Ga₂Al₂N₃P [P3m1, no. 156], biaxially strained by +0.8% in the (0001) plane by r2SCAN -> εzz (z normal to the (0001) plane) -0.433 %
Ti₄RuCu₃ [P4mm, no. 99] by HSE06 -> formation energy per atom -0.2 eV per atom
ordered BeS₀.₅Se₀.₅ [P-4m2, no. 115] by PET-OMat-S (machine-learned potential) -> atomic volume 16 Å3/atom
Y₃As₂Bi [P-3m1, no. 164], biaxially strained by -1.6% in the (0001) plane by HSE06 -> minimum optical phonon frequency ω_min at the Γ point (imaginary modes negative) 82.87 cm-1